Within DFT-r2SCAN, an O atom (bonded to 3 Ga; 3.55 Å from the defect) at an O vacancy holding one H (charge -1; as H on metal; the missing O was bonded to 1 Ga and 3 Zn; nearest metals Zn at 2.0 Å, Ga at 2.0 Å, In at 2.1 Å, Zn at 2.8 Å and Ga at 2.9 Å) in amorphous InGaZnO4 cooled from the melt at 3 K/ps (remark: such values missed their lab check; a learned potential made the glass; metals trap two of the electrons, and in HSE06 such forms are almost never as stable as charge +1) is found to have a nuclear quadrupole coupling constant C_Q of ¹⁷O of 5.39 MHz and an electric field gradient asymmetry parameter of 0.25.